First-principles data

InZr6Al (space group P4/mmm, No. 123) was studied in HSE06, where its calculated E_gap equals 0.00 eV.
Within HSEsol, Ta4WV (space group P4/mmm) is found to have a calculated E_gap of 0.00 eV.